Calculated properties

r2SCAN meta-GGA run on Na atom dissolved interstitially in amorphous Ru70Ta30, largest-void insertion with ionic relaxation, mean of the per-site values (remark: not checked against measurements; a learned potential made the glass; some hops end in hardly any well; a lower path may be missing) finished: saddle-point energy of the lowest-barrier hop relative to bulk Na = 4.43 eV
PBEsol on r²SCAN geometries run on Hf atom dissolved interstitially in amorphous Cu50Zr50, largest-void insertion with ionic relaxation, mean of the per-site values (remark: not checked against measurements; a learned potential made the glass; other atoms move most in some hops) finished: saddle-point energy of the lowest-barrier hop relative to bulk Hf = 1.74 eV
RPBE on r²SCAN geometries run on K atom dissolved interstitially in amorphous Ru80P20, largest-void insertion with ionic relaxation, mean of the per-site values (remark: not checked against measurements; a learned potential made the glass; a lower path may be missing) finished: saddle-point energy of the lowest-barrier hop relative to bulk K = 5.90 eV
r2SCAN meta-GGA run on K atom dissolved interstitially in amorphous TiN, largest-void insertion with ionic relaxation, mean of the per-site values (remark: this method missed its lab check; a learned potential made the glass; the glass settled further at some sites; an estimate, as the glass settled further at some sites; single hops understate the barrier to diffusion) finished: saddle-point energy of the lowest-barrier hop relative to bulk K = 5.05 eV
r2SCAN meta-GGA run on In atom dissolved interstitially in amorphous Ta36Si14N50, largest-void insertion with ionic relaxation, mean of the per-site values (remark: this method missed its lab check; a learned potential made the glass; other atoms move most in some hops; the glass settled further at some sites; an estimate, as the glass settled further at some sites; single hops understate the barrier to diffusion) finished: saddle-point energy of the lowest-barrier hop relative to bulk In = 3.59 eV
PBEsol on r²SCAN geometries run on Mg atom dissolved interstitially in amorphous TiN, largest-void insertion with ionic relaxation, mean of the per-site values (remark: the same calculation in r2SCAN missed its lab check; a learned potential made the glass; an estimate, as the glass settled further at some sites; single hops understate the barrier to diffusion) finished: saddle-point energy of the lowest-barrier hop relative to bulk Mg = 1.63 eV
PBEsol on r²SCAN geometries run on Mg atom dissolved interstitially in amorphous TaN, largest-void insertion with ionic relaxation, mean of the per-site values (remark: the same calculation in r2SCAN missed its lab check; a learned potential made the glass; an estimate, as the glass settled further at some sites; some hops end in hardly any well; single hops understate the barrier to diffusion) finished: saddle-point energy of the lowest-barrier hop relative to bulk Mg = 1.97 eV
PBEsol on r²SCAN geometries run on Hf atom dissolved interstitially in amorphous TaN, largest-void insertion with ionic relaxation, mean of the per-site values (remark: the same calculation in r2SCAN missed its lab check; a learned potential made the glass; an estimate, as the glass settled further at some sites; single hops understate the barrier to diffusion) finished: saddle-point energy of the lowest-barrier hop relative to bulk Hf = 1.03 eV
r2SCAN meta-GGA run on Hf atom dissolved interstitially in amorphous Ta50Si20N30, largest-void insertion with ionic relaxation, mean of the per-site values (remark: this method missed its lab check; a learned potential made the glass; other atoms move most in some hops; an estimate, as the glass settled further at some sites; a lower path may be missing; single hops understate the barrier to diffusion) finished: saddle-point energy of the lowest-barrier hop relative to bulk Hf = 2.08 eV
PBEsol on r²SCAN geometries run on La atom dissolved interstitially in amorphous Zr41Si11N48, largest-void insertion with ionic relaxation, mean of the per-site values (remark: the same calculation in r2SCAN missed its lab check; a learned potential made the glass; other atoms move most in some hops; an estimate, as the glass settled further at some sites; single hops understate the barrier to diffusion) finished: saddle-point energy of the lowest-barrier hop relative to bulk La = 1.12 eV
RPBE on r²SCAN geometries run on Au atom dissolved interstitially in amorphous Cu50Zr50, largest-void insertion with ionic relaxation, mean of the per-site values (remark: not checked against measurements; a learned potential made the glass; other atoms move most in some hops) finished: saddle-point energy of the lowest-barrier hop relative to bulk Au = 0.21 eV